Simulation summary

At the optB88-vdW level, triclinic rhenium antimonide ReSb4(0 1 0) surface in No. 2 (19.4 Å thick film) shows a vacuum work function of 4.64 eV. According to GGA-PBE, S substituting for N in ScGaN2 in R-3m (1 in 14) has a cell length a of 3.178 Å, a unit-cell parameter c of 15.28 Å, a ⟨d⟩ from the doped site to its 6 NNs of 2.446 Å and a relative change in volume per atom of 4.609 %. According to GGA-PBE, orthorhombic PdSeS(1 0 0) surface in No. 29 (8.8 Å thick film) has a VBM depth below vacuum of 5.25 eV. At the PBE+D3 level, a (110) film of ZnSe (about 12 Å thick) shows a VBM depth below vacuum of 5.64 eV. At the r²SCAN level, Se on the N site (Se_{N}) (site 4 of 6) in monoclinic hafnium zirconium titanium nitride HfZr4TiN6 in No. 8 (5.56% Se doping) shows a DOS near E_F (about ±0.4 eV) of 0.306 states/eV per atom. According to GGA-PBEsol, Al on the Si site (Al_{Si}) (site 7 of 7) in 21R-SiC (14.3% Al doping) has a cell length a of 3.083 Å, a unit-cell parameter c of 53.92 Å, a ⟨d⟩ from the doped site to its 4 NNs of 1.994 Å and a relative change in volume per atom of 2.310 %. According to GGA-PBE, α-Hf(11-20) surface (6.4 Å thick film) (remark: doubtful) has a DOS near E_F (about ±0.2 eV) of 0.940 states/eV per atom. At the HSE level, a thin film exposing the (001) face of calcium oxide CaO (~14 Å thick) shows an E_vac − E_CBM of 1.08 eV. At the revPBE level, the (001) surface of FeB-type HfSi in Pnma (7.9 Å film) (remark: doubtful: it includes the strain energy of another functional's geometry) shows a surface energy per unit area of 2.19 J m⁻². At the PET-OMat-S (machine-learned potential) level, monoclinic SnPbSi4Ge6 in No. 5 shows an E_form of 0.13 eV per atom. According to SevenNet-l3i5 (machine-learned potential), monoclinic GaAl5Sb5As in No. 6 has an atomic volume of 29.1 Å³ per atom. According to HSE03, monoclinic niobium vanadium oxide NbVO5(0 1 0) surface in No. 8 (7.4 Å thick film) has an E_vac − E_CBM of 4.78 eV. According to GGA-PBE, a neutral O interstitial in RuRh in R-3m (32-atom cell) has a DOS near E_F (about ±0.4 eV) of 1.095 states/eV per atom. At the GGA-PBEsol level, neutral H at an interstitial site (H_{i}) in tetragonal BaSrCa8 intermetallic in No. 83 (30-atom host supercell, chemical potentials taken from the elemental phases) shows a formation energy E_f of -0.68 eV. According to GGA-PBE, Si on the N site (Si_{N}) (site 3 of 4) in triclinic Al2TaNbN4O2 in No. 1 (on 1 of 12 sublattice sites) has a net magnetic moment of the simulation cell (spin only) of 1 Bohr magnetons and a largest atomic spin magnetic moment of 0.183 Bohr magnetons. According to r²SCAN, O substituting for N (site 5 of 8) in W3Mo5N8 in P3m1 (12.5% O) has a DOS near E_F (about ±0.4 eV) of 0.434 states/eV per atom.